Simulation summary

Calculations on Ba3ZnS4 (barium zinc sulfide) [R-3c] with DFT-PBEsol yield a modulus of rigidity (Hill average) of 24.37 GPa, a polycrystalline Young's modulus (Hill) of 62.00 GPa, a stiffness matrix element C11 of 89.17 GPa, a stiffness matrix element C12 of 29.92 GPa and a stiffness matrix element C13 of 23.87 GPa.
Calculations on chalcopyrite cadmium germanium arsenide with N12 yield a mean atomic volume of 25 Å³ per atom.
Calculations on MgSnF6 (magnesium hexafluorostannate) [R-3] with DFT-r2SCAN (remark: doubtful: two programs disagree under PBEsol) yield a polycrystalline Poisson's ratio ν (Hill average) of 0.046.
With DFT-r2SCAN, we obtain for TiHf5C2N4 [C2/m] ((001)-plane biaxial strain: +1%) an a-axis lattice constant of 16.68 Å, a unit-cell edge length b of 3.221 Å, a unit-cell parameter c of 5.526 Å, a crystallographic density Dx of 12.10 g/cm3, a mean nearest-neighbour (NN) spacing of 2.241 Å and a shortest C nearest-neighbour distance of 2.220 Å.
Calculations on Zr2InTe4 (zirconium indium telluride) [P2/m] with DFT-r2SCAN yield a ΔHf of -0.9 eV atom⁻¹.
Calculations on intermetallic TiNb5NiPt [Pmm2] ((100)-plane biaxial strain: -1.5%) with DFT-HSE06 yield a mean atomic volume of 16 Å³ per atom.
Calculations on orthorhombic tungsten diphosphide with rSCAN yield a DOS near EF (about ±0.2 eV) of 0.166 states/eV per atom.
With HSE06@PBE, we obtain for boron trioxide-I a computed band-gap energy of 8.5 eV. In the lab, it shows a band gap of 9.0 eV (α, hexagonal).